DFT results

Ba8IrO2 (C2/m) | r²SCAN (remark: the magnetic order is undecided) | max. atomic moment: 0.03 Bohr magnetons | saturation magnetization: 0.01 T | absolute value of the spin polarization at EF: 5 %
Cu3AsS4 (P-43m) | r²SCAN | mass density: 4.49 g/cm³ | formation energy ΔEcp relative to the most competing phases: 36 meV/atom | E_coh: 3.56 eV atom⁻¹ | density of states at the Fermi level: 0.25 per eV per atom [experiment: Cu3AsS4 (orthorhombic, Pmn21): density = 4.37 g/cm³ (experimental)]
scheelite-type BaWO4 (I41/a), start: r²SCAN | G0W0@r2SCAN | min. Eg^dir (G0W0, r2SCAN start): 7.42 eV | r2SCAN-based G0W0 direct–fundamental gap difference: 0.06 eV
RbTl3(IO3)6 (P-1) | r²SCAN | shear elastic modulus: 16 GPa | Young's modulus (Y): 40 GPa
Ca12RuV7O32 (P1) | PBE0 | E_form: -2.81 eV atom⁻¹
Ti2ZnAl3 (Cmmm) | r²SCAN | mass density: 4.33 g/cm³ | formation energy ΔEcp relative to the most competing phases: 0 meV/atom | E_coh: 4.03 eV atom⁻¹ | density of states at the Fermi level: 0.48 per eV per atom
ZnBeGe2N4 (I-4), interstitial Al | MS2 (remark: with one Be atom pushed out of its site) | effective volume of one added aluminum atom: 19.5 Å³
4H-Ge | a search for surface states (r2SCAN) (remark: may differ on a face or cut of like energy) | semilocal-DFT surface bandgap: 0.00 eV
LiTbS2 (R-3m) | r2SCAN+rVV10 (remark: 4f moments left out) | net magnetization: 0.00 μB/atom
AgCuGa2Se4 (I-4) | r²SCAN | E_form: -0.55 eV atom⁻¹
half-Heusler ScNiBi (F-43m) | HSE06 | computed minimum direct band gap: 1.33 eV
CsBaPS4 (Pnma) | r²SCAN | E_form: -1.43 eV atom⁻¹